Calculated properties

VSi2 (P6_222), random distribution of interstitial oxygen, 3.2 for every 100 sites of the host lattice, starting from ferromagnetic order, stationary atoms, mean over transport directions, conductivities of both spins summed by LDA + Kubo-Greenwood on PBEsol geometries (remark: not checked against measurements; spin mixing could raise it; the host has few or slow carriers, so it may be off severalfold; the interstitials may not be on their most stable site; another site could change it twofold or more) -> residual resistivity 136 μΩ cm, residual resistivity per defect concentration 43 μΩ cm per % of sites
non-crystalline Co20Si80, melt-quenched, FM starting moments, ions held fixed, spin-resolved conductivities summed by LDA + Kubo-Greenwood on PBEsol geometries (remark: the same calculation in PBEsol missed its lab check on glasses; spin mixing could raise it; such Si-rich glasses come out far too low; not fully relaxed; a learned potential made the glass) -> residual resistivity 196 μΩ cm
Cu (Fm-3m), randomly placed Br atoms on Cu sites, 5.8 per 100 lattice sites, atoms at rest, averaged over directions by r²SCAN + Kubo-Greenwood on PBEsol geometries -> residual resistivity 51.6 μΩ cm, residual resistivity per defect concentration 8.9 μΩ cm per % of sites
Ta (Im-3m), random substitution of tantalum by titanium, c = 12.0/100 per lattice site, no phonons, direction-averaged by PBEsol + Kubo-Greenwood (remark: spin-orbit coupling, which is left out, would probably raise it) -> residual resistivity 7.5 μΩ cm, residual resistivity per defect concentration 0.62 μΩ cm per % of sites
Ni3Al (Pm-3m), randomly placed Al atoms on Ni sites, 2.9 per 100 lattice sites, or 4% of the Ni sites, begun with parallel moments, atoms at rest, averaged over directions, two spin channels in parallel by PBEsol + Kubo-Greenwood (remark: the extrapolation to zero broadening is over 20% unsure; spin mixing could raise it; spin-orbit coupling, which is left out, would probably raise it; any ferromagnetism of this host is weak, and may not be real) -> residual resistivity 23.6 μΩ cm, residual resistivity per defect concentration 8.2 μΩ cm per % of sites
NiSi2 (Fm-3m), random substitution of silicon by fluorine, 2.9 defects per 100 lattice sites, i.e. 4% of the Si sublattice, static lattice, directionally averaged by r²SCAN + Kubo-Greenwood on PBEsol geometries (remark: many defects may have changed form on relaxing; not fully relaxed) -> residual resistivity 88.5 μΩ cm, residual resistivity per defect concentration 31 μΩ cm per % of sites
non-crystalline Ru45W30N25, quenched from the melt, no thermal motion by r²SCAN + Kubo-Greenwood on PBEsol geometries (remark: this method missed its lab check on glasses; a learned potential made the glass) -> residual resistivity 165 μΩ cm
Mo (Im-3m), randomly placed Br atoms on Mo sites, 3.0 per 100 lattice sites, atoms at rest, averaged over directions by PBEsol + Kubo-Greenwood -> residual resistivity 27.7 μΩ cm, residual resistivity per defect concentration 9.2 μΩ cm per % of sites
CuAl2 (I4/mcm), randomly placed Ge atoms on Al sites, 11.9 per 100 lattice sites, or 18% of the Al sites, atoms at rest, averaged over directions by PBEsol + Kubo-Greenwood -> residual resistivity 13.2 μΩ cm, residual resistivity per defect concentration 1.1 μΩ cm per % of sites
Al3Sc (Pm-3m), randomly placed Si atoms on Al sites, 2.9 per 100 lattice sites, or 4% of the Al sites, atoms at rest, averaged over directions by PBEsol + Kubo-Greenwood (remark: over 15% unsure, as the sampled cells differ; the extrapolation to zero broadening is over 20% unsure) -> residual resistivity 5.1 μΩ cm, residual resistivity per defect concentration 1.8 μΩ cm per % of sites
NiSi (Pnma), randomly placed F atoms on Si sites, 3.1 per 100 lattice sites, or 6% of the Si sites, atoms at rest, averaged over directions by r²SCAN + Kubo-Greenwood on PBEsol geometries (remark: a cell changed shape, which a film might not allow) -> residual resistivity 86.3 μΩ cm, residual resistivity per defect concentration 28 μΩ cm per % of sites
Ru (P63/mmc), randomly placed Ag atoms on Ru sites, 6.2 per 100 lattice sites, atoms at rest, averaged over directions by PBEsol + Kubo-Greenwood -> residual resistivity 25.2 μΩ cm, residual resistivity per defect concentration 4.0 μΩ cm per % of sites
Al (Fm-3m), random substitution of aluminum by tungsten, c = 2.9/100 per lattice site, no phonons, direction-averaged by r²SCAN + Kubo-Greenwood on PBEsol geometries -> residual resistivity 20.8 μΩ cm, residual resistivity per defect concentration 7.2 μΩ cm per % of sites
Ru2Al3 (I4/mmm), chemical (antisite) disorder, long-range order 0.90, with 1 for full order and 0 for random, initialized ferromagnetically, frozen ions, averaged over directions, 1/ρ = 1/ρ↑ + 1/ρ↓ by r²SCAN + Kubo-Greenwood on PBEsol geometries (remark: not checked against measurements; spin mixing could raise it; some moments ended antiparallel, which may not be the lowest order; this functional tends to overestimate metals' moments; relaxed without spin) -> residual resistivity 215 μΩ cm
CoSi2 (Fm-3m), randomly placed interstitial C atoms, 12.1 per 100 lattice sites, begun on the site that a DFT search chose, begun with parallel moments, atoms at rest, averaged over directions, two spin channels in parallel by LDA + Kubo-Greenwood on PBEsol geometries (remark: not checked against measurements; the interstitials may not be on their most stable site; another site could change it twofold or more; many defects may have changed form on relaxing; some light atoms bonded to each other; not fully relaxed) -> residual resistivity 140 μΩ cm, residual resistivity per defect concentration 12 μΩ cm per % of sites
W (Im-3m), randomly placed Zr atoms on W sites, 6.0 per 100 lattice sites, atoms at rest, averaged over directions by r²SCAN + Kubo-Greenwood on PBEsol geometries (remark: spin-orbit coupling, which is left out, would probably raise it) -> residual resistivity 9.9 μΩ cm, residual resistivity per defect concentration 1.7 μΩ cm per % of sites
non-crystalline Ru54Al36C10, quenched from the melt, no thermal motion by r²SCAN + Kubo-Greenwood on PBEsol geometries (remark: this method missed its lab check on glasses; a learned potential made the glass) -> residual resistivity 214 μΩ cm
Rh (Fm-3m), random substitution of rhodium by palladium, c = 5.8/100 per lattice site, no phonons, direction-averaged by LDA + Kubo-Greenwood on PBEsol geometries -> residual resistivity 3.8 μΩ cm, residual resistivity per defect concentration 0.66 μΩ cm per % of sites
ZrSi2 (Cmcm), random substitution of zirconium by silicon, 11.8 defects per 100 lattice sites, i.e. 35% of the Zr sublattice, static lattice, directionally averaged by PBEsol + Kubo-Greenwood (remark: the lattice partly rebuilt itself on relaxing; not fully relaxed) -> residual resistivity 149 μΩ cm, residual resistivity per defect concentration 13 μΩ cm per % of sites
Co (P6_3/mmc), random distribution of interstitial nitrogen, 12.0 for every 100 sites of the host lattice, starting from ferromagnetic order, stationary atoms, mean over transport directions, conductivities of both spins summed by LDA + Kubo-Greenwood on PBEsol geometries (remark: not checked against measurements; spin mixing could raise it; functionals differ widely on it) -> residual resistivity 69.0 μΩ cm, residual resistivity per defect concentration 5.8 μΩ cm per % of sites
Al3Ti (I4/mmm), random substitution of aluminum by titanium, D022 structure, 6.2 per 100 lattice sites (8% of the Al sites), ferromagnetic starting moments, static lattice, direction-averaged, two-current model with spin channels in parallel by LDA + Kubo-Greenwood on PBEsol geometries (remark: spin mixing could raise it; relaxed without spin) -> residual resistivity 141 μΩ cm, residual resistivity per defect concentration 23 μΩ cm per % of sites
Ir (Fm-3m), random substitution of iridium by tantalum, c = 2.9/100 per lattice site, no phonons, direction-averaged by r²SCAN + Kubo-Greenwood on PBEsol geometries (remark: spin-orbit coupling, which is left out, would probably raise it) -> residual resistivity 8.2 μΩ cm, residual resistivity per defect concentration 2.8 μΩ cm per % of sites
NiAl (Pm-3m), random substitution of aluminum by germanium, 25.0 defects per 100 lattice sites, i.e. 50% of the Al sublattice, static lattice, directionally averaged by PBEsol + Kubo-Greenwood -> residual resistivity 17.6 μΩ cm, residual resistivity per defect concentration 0.70 μΩ cm per % of sites
TiSi2 (Cmcm), random distribution of interstitial oxygen, 3.0 per 100 lattice sites, begun on the site that a later DFT search found, atoms at rest, averaged over directions by r²SCAN + Kubo-Greenwood on PBEsol geometries (remark: not checked against measurements; the extrapolation to zero broadening is over 20% unsure) -> residual resistivity 73.0 μΩ cm, residual resistivity per defect concentration 24 μΩ cm per % of sites
Al2La (Fd-3m), random substitution of aluminum by lanthanum, 5.9 defects per 100 lattice sites, i.e. 9% of the Al sublattice, static lattice, directionally averaged by LDA + Kubo-Greenwood on PBEsol geometries (remark: from only two cells) -> residual resistivity 127 μΩ cm, residual resistivity per defect concentration 22 μΩ cm per % of sites
Ti3Al (P6_3/mmc), randomly distributed Al vacancies, 6.2 defects per 100 lattice sites, i.e. 25% of the Al sublattice, static lattice, directionally averaged by r²SCAN + Kubo-Greenwood on PBEsol geometries (remark: over 15% unsure, as the sampled cells differ; unreliable and perhaps mostly an artifact, as the method gives even the perfect crystal a sizable resistivity; the host has few or slow carriers, so it may be off severalfold; the lattice partly rebuilt itself on relaxing; a cell changed shape, which a film might not allow; not fully relaxed) -> residual resistivity 165 μΩ cm, residual resistivity per defect concentration 26 μΩ cm per % of sites